Calculated properties

Task: estimate the r²SCAN+rVV10 result for SrPtH3 in C2/c.
Answer: maximum M2 (longitudinal acoustic mode) 168.55 10⁻¹⁵ s³/kg, maximum Brillouin figure of merit n⁷p²/(ρv) 3341.6 10⁻⁹ m² s/kg, pressure derivative of the average refractive index (dn/dP) 35.54 10⁻³ per GPa and largest stress-optical coefficient 58.4 per TPa

Task: estimate the r²SCAN+rVV10 result for HfZrCl8 in I-4m2.
Answer: maximum M2 (longitudinal acoustic mode) 16.16 10⁻¹⁵ s³/kg, maximum Brillouin figure of merit n⁷p²/(ρv) 298 10⁻⁹ m² s/kg, pressure derivative of the average refractive index (dn/dP) 14.33 10⁻³ per GPa and largest stress-optical coefficient 11.33 per TPa

Q: What does r²SCAN+rVV10 give for Ba2Sr2AsPH2 in P2_1?
A: The maximum M2 (longitudinal acoustic mode) is 35.15 10⁻¹⁵ s³/kg, the maximum Brillouin figure of merit n⁷p²/(ρv) is 902 10⁻⁹ m² s/kg, the pressure derivative of the average refractive index (dn/dP) is 26.44 10⁻³ per GPa and the largest stress-optical coefficient is 20.71 per TPa.

Task: estimate the r²SCAN+rVV10 result for KVCl6 in I-4.
Answer: maximum M2 (longitudinal acoustic mode) 1480.88 10⁻¹⁵ s³/kg, maximum Brillouin figure of merit n⁷p²/(ρv) 10233 10⁻⁹ m² s/kg and pressure derivative of the average refractive index (dn/dP) 172.42 10⁻³ per GPa

Q: What does r²SCAN+rVV10 give for Ag2CdSiTe2Se2 in C2?
A: The maximum M2 (longitudinal acoustic mode) is 30.82 10⁻¹⁵ s³/kg, the maximum Brillouin figure of merit n⁷p²/(ρv) is 724.7 10⁻⁹ m² s/kg, the pressure derivative of the average refractive index (dn/dP) is 0.98 10⁻³ per GPa and the largest stress-optical coefficient is 75.3 per TPa.

Q: What does r²SCAN+rVV10 give for zinc silicate phase III?
A: The maximum M2 (longitudinal acoustic mode) is 1.03 10⁻¹⁵ s³/kg, the maximum Brillouin figure of merit n⁷p²/(ρv) is 55.6 10⁻⁹ m² s/kg, the pressure derivative of the average refractive index (dn/dP) is 2.94 10⁻³ per GPa and the largest stress-optical coefficient is 6.20 per TPa.

Q: What does r²SCAN+rVV10 give for Tl2GeS4 in P2_1/c?
A: The maximum M2 (longitudinal acoustic mode) is 263.81 10⁻¹⁵ s³/kg, the maximum Brillouin figure of merit n⁷p²/(ρv) is 3614.9 10⁻⁹ m² s/kg, the pressure derivative of the average refractive index (dn/dP) is 81.97 10⁻³ per GPa and the largest stress-optical coefficient is 54.4 per TPa.

Task: estimate the r²SCAN+rVV10 result for SmErO3 in Pnma.
Answer: maximum M2 (longitudinal acoustic mode) 0.84 10⁻¹⁵ s³/kg, maximum Brillouin figure of merit n⁷p²/(ρv) 41.3 10⁻⁹ m² s/kg, pressure derivative of the average refractive index (dn/dP) 1.16 10⁻³ per GPa and largest stress-optical coefficient 4.90 per TPa

Task: estimate the r²SCAN result for Zn3BeAl8O16 in P6_3mc.
Answer: maximum M2 (longitudinal acoustic mode) 0.36 10⁻¹⁵ s³/kg, maximum Brillouin figure of merit n⁷p²/(ρv) 2.6 10⁻⁹ m² s/kg, pressure derivative of the average refractive index (dn/dP) -1.10 10⁻³ per GPa and largest stress-optical coefficient 1.90 per TPa

Task: estimate the r²SCAN+rVV10 result for Na2ZnSnS4 in Pc.
Answer: maximum M2 (longitudinal acoustic mode) 13.86 10⁻¹⁵ s³/kg and maximum Brillouin figure of merit n⁷p²/(ρv) 337.3 10⁻⁹ m² s/kg

Task: estimate the r²SCAN+rVV10 result for MgO in Fm-3m.
Answer: maximum M2 (longitudinal acoustic mode) 0.54 10⁻¹⁵ s³/kg, maximum Brillouin figure of merit n⁷p²/(ρv) 2.6 10⁻⁹ m² s/kg, pressure derivative of the average refractive index (dn/dP) -1.39 10⁻³ per GPa and largest stress-optical coefficient 2.64 per TPa

Q: What does r²SCAN+rVV10 give for Be2GeSiP4 in I-4?
A: The maximum M2 (longitudinal acoustic mode) is 4.62 10⁻¹⁵ s³/kg, the maximum Brillouin figure of merit n⁷p²/(ρv) is 227.9 10⁻⁹ m² s/kg, the pressure derivative of the average refractive index (dn/dP) is 0.18 10⁻³ per GPa and the largest stress-optical coefficient is 14 per TPa.

Q: What does r²SCAN+rVV10 give for Cd7ZnTe8 in F-43m?
A: The maximum M2 (longitudinal acoustic mode) is 22.60 10⁻¹⁵ s³/kg, the maximum Brillouin figure of merit n⁷p²/(ρv) is 12.9 10⁻⁹ m² s/kg, the pressure derivative of the average refractive index (dn/dP) is -7.80 10⁻³ per GPa and the largest stress-optical coefficient is 49.58 per TPa.

Q: What does r²SCAN+rVV10 give for MoTe3O9 in P31c?
A: The maximum M2 (longitudinal acoustic mode) is 105.70 10⁻¹⁵ s³/kg, the maximum Brillouin figure of merit n⁷p²/(ρv) is 987.7 10⁻⁹ m² s/kg, the pressure derivative of the average refractive index (dn/dP) is 34.17 10⁻³ per GPa and the largest stress-optical coefficient is 17.91 per TPa.

Q: What does r²SCAN+rVV10 give for Sr(NH2)2 (strontium amide) in P2_1/c?
A: The maximum M2 (longitudinal acoustic mode) is 10.40 10⁻¹⁵ s³/kg, the maximum Brillouin figure of merit n⁷p²/(ρv) is 184.2 10⁻⁹ m² s/kg and the pressure derivative of the average refractive index (dn/dP) is 13.64 10⁻³ per GPa.

Q: What does r²SCAN+rVV10 give for Cd8Te7Se in F-43m?
A: The maximum M2 (longitudinal acoustic mode) is 21.00 10⁻¹⁵ s³/kg, the maximum Brillouin figure of merit n⁷p²/(ρv) is 9.9 10⁻⁹ m² s/kg, the pressure derivative of the average refractive index (dn/dP) is -8.59 10⁻³ per GPa and the largest stress-optical coefficient is 47.55 per TPa.

Q: What does r²SCAN+rVV10 give for Cs4Te3S3 in P2_1/m?
A: The maximum M2 (longitudinal acoustic mode) is 3528.26 10⁻¹⁵ s³/kg, the maximum Brillouin figure of merit n⁷p²/(ρv) is 4809 10⁻⁹ m² s/kg, the pressure derivative of the average refractive index (dn/dP) is 148.07 10⁻³ per GPa and the largest stress-optical coefficient is 408.63 per TPa.

Task: estimate the r²SCAN+rVV10 result for KAuH3 in P4/mbm.
Answer: maximum M2 (longitudinal acoustic mode) 8016.33 10⁻¹⁵ s³/kg, maximum Brillouin figure of merit n⁷p²/(ρv) 23264.9 10⁻⁹ m² s/kg, pressure derivative of the average refractive index (dn/dP) 202.91 10⁻³ per GPa and largest stress-optical coefficient 384.6 per TPa

Q: What does r²SCAN+rVV10 give for Na2TiOS2 in P21/c?
A: The maximum M2 (longitudinal acoustic mode) is 9.26 10⁻¹⁵ s³/kg, the maximum Brillouin figure of merit n⁷p²/(ρv) is 394 10⁻⁹ m² s/kg, the pressure derivative of the average refractive index (dn/dP) is 17.93 10⁻³ per GPa and the largest stress-optical coefficient is 10.18 per TPa.

Q: What does r²SCAN+rVV10 give for Cu6Zn3As4S12 in R3?
A: The maximum M2 (longitudinal acoustic mode) is 9.53 10⁻¹⁵ s³/kg, the maximum Brillouin figure of merit n⁷p²/(ρv) is 1030.8 10⁻⁹ m² s/kg, the pressure derivative of the average refractive index (dn/dP) is 7.98 10⁻³ per GPa and the largest stress-optical coefficient is 33.9 per TPa.

Q: What does r²SCAN+rVV10 give for Tl5SrTiVS8 in P2_1?
A: The maximum M2 (longitudinal acoustic mode) is 493.00 10⁻¹⁵ s³/kg, the maximum Brillouin figure of merit n⁷p²/(ρv) is 3971 10⁻⁹ m² s/kg, the pressure derivative of the average refractive index (dn/dP) is 87.60 10⁻³ per GPa and the largest stress-optical coefficient is 84.91 per TPa.

Task: estimate the r²SCAN+rVV10 result for tetragonal scheelite bismuth vanadate.
Answer: maximum M2 (longitudinal acoustic mode) 7.43 10⁻¹⁵ s³/kg, maximum Brillouin figure of merit n⁷p²/(ρv) 536 10⁻⁹ m² s/kg, pressure derivative of the average refractive index (dn/dP) 6.28 10⁻³ per GPa and largest stress-optical coefficient 21.13 per TPa

Q: What does r²SCAN+rVV10 give for NaCuAl2Te4 in Pmn2_1?
A: The maximum M2 (longitudinal acoustic mode) is 7.22 10⁻¹⁵ s³/kg, the maximum Brillouin figure of merit n⁷p²/(ρv) is 139.8 10⁻⁹ m² s/kg, the pressure derivative of the average refractive index (dn/dP) is 2.66 10⁻³ per GPa and the largest stress-optical coefficient is 40.9 per TPa.

Q: What does r²SCAN+rVV10 give for HgCdO2 in C2/m?
A: The maximum M2 (longitudinal acoustic mode) is 17.65 10⁻¹⁵ s³/kg, the maximum Brillouin figure of merit n⁷p²/(ρv) is 406.2 10⁻⁹ m² s/kg, the pressure derivative of the average refractive index (dn/dP) is 24.69 10⁻³ per GPa and the largest stress-optical coefficient is 36.4 per TPa.